Compound & Symmetry & System & Functional & Remark & Conduction-band effective mass [m0] \\
\hline
K₂TaNbO₆ & #6 & -1.5% biaxial strain in the (001) plane & DFT (PBE) & doubtful & 0.39 \\